r2SCAN+rVV10 run on a free-standing (110) film of 4 cation layers cut from tetragonal (P42/nmc) ZrO2, indexed on a 3.6 × 3.6 × 5.2 Å cell, bare, held to its symmetry (remark: not checked against measurements; keeps its phase only while its symmetry is held) finished: surface energy (mean of both faces) = 2.35 J/m², energy relative to the bulk monoclinic (P21/c) phase = 1033.0 meV per cation, energy above the lowest structure found for this film = 299 meV per cation, magnitude of the difference between its faces' vacuum levels = 0.00 eV
r2SCAN on r2SCAN+rVV10 geometries run on freestanding (011)-oriented monoclinic HfO2 (P21/c) thin film with a thickness of 8 cation layers, pristine surfaces, ε_biaxial = -3% (remark: not checked against measurements) finished: surface energy (mean of both faces, relative to the equally strained crystal) = 1.73 J/m², energy relative to the bulk monoclinic (P21/c) phase without strain = 558.1 meV per cation, energy of the equally strained crystal that it was cut from relative to the bulk monoclinic (P21/c) phase without strain = 85.3 meV per cation, magnitude of the difference between its faces' vacuum levels = 0.00 eV
r2SCAN on r2SCAN+rVV10 geometries run on freestanding Hf0.5Zr0.5O2 membrane with (112) faces and 12 cation layers, derived from the tetragonal P42/nmc polymorph, Miller indices referred to a 3.6 × 3.6 × 5.2 Å cell, alternating Hf and Zr planes, clean surface (remark: not checked against measurements; it may have no barrier to the lower form; only metastable) finished: surface energy (mean of both faces) = 1.67 J/m², energy relative to the bulk monoclinic (P21/c) phase = 431.6 meV per cation, magnitude of the difference between its faces' vacuum levels = 0.00 eV